Simulation summary

hybrid DFT (HSE06) gives Rh2GaB2 in I4/mmm a softest optical mode frequency at q = 0 (negative if unstable) of 172.2 1/cm. DFT (PBEsol) gives Sr₂CN₂BrI in Cm, monoclinic a cell volume per atom of 25 Å³ per atom. DFT (r2SCAN) predicts that PtNiSi in P4/nmm, tetragonal has a mean density of states in a window of roughly ±0.2 eV centred on E_F of 0.106 states/eV per atom, an unscreened plasma energy averaged over polarisation directions of 3.708 eV, an ab-plane unscreened plasma frequency of 3.884 eV, a c-axis Drude plasma frequency of 3.328 eV, an orientationally averaged ρλ figure of merit of 29.08 10⁻¹⁶ Ω m² and an in-plane ρ_0 × λ (⊥ c) of 26.61 10⁻¹⁶ Ω m². DFT (r2SCAN) predicts that CrTiSi₂C₄ in P3m1, trigonal (remark: without LO-TO splitting) has a maximum zone-center phonon frequency (no LO-TO splitting) of 828 1/cm. DFT (PBEsol) predicts that BaSrPtGa in R3m (remark: doubtful) has a 300 K lattice-scattering resistivity in the basal plane of 53.48 μΩ cm and an EPC constant λ of 0.478. DFT (r2SCAN) predicts that Sr₂CuIn₃ in Cm, monoclinic (lattice fixed to that of Sr₂AuIn₃) has a mean density of states in a window of roughly ±0.2 eV centred on E_F of 0.508 states/eV per atom, an unscreened plasma energy averaged over polarisation directions of 3.364 eV and an orientationally averaged ρλ figure of merit of 22.90 10⁻¹⁶ Ω m². rev-vdW-DF2 predicts that ordered In₀.₂₅Ga₀.₂₅Al₀.₅P₀.₇₅As₀.₂₅ in Cm, monoclinic has a mixing enthalpy with respect to Fmm2 In₂Al₂P₃As and Fmm2 Ga₂Al₂P₃As of -0.254 meV atom⁻¹. In the lab, MnTe (hexagonal, P63/mmc) shows an optical gap of 1.25 eV (300 K, optical absorption and reflection). r2SCANh predicts that MnTe in Cmc2₁, orthorhombic has a calculated bandgap energy of 2.9 eV. PBEsol+SOC gives Fe₃Al₂Pb in P-6m2, hexagonal a mean density of states in a window of roughly ±0.2 eV centred on E_F of 0.453 states/eV per atom, a maximum site-projected spin moment of 1.924 μB and a maximum magnitude of the site-projected orbital moment of 0.070 μB. Experimentally, unstrained C (diamond, Fd-3m) has a smallest direct gap of 7.35 eV. hybrid DFT (HSE06) gives diamond (C) (strained +3% in shear between [110] and [001]) a calculated minimum direct band gap of 6.521 eV. hybrid DFT (HSE06) predicts that NbRuRhCu in Pmmm, orthorhombic (lattice fixed to that of NbRuNiCu) has a mean density of states in a window of roughly ±0.2 eV centred on E_F of 0.650 states/eV per atom and a ⟨v_F⟩ of 3.707 10⁵ m/s. PET-OMAD-S (machine-learned potential) predicts that Cu₂HfP₂ in P-3m1, trigonal (remark: without LO-TO splitting) has a maximum zone-center phonon frequency (no LO-TO splitting) of 369 1/cm.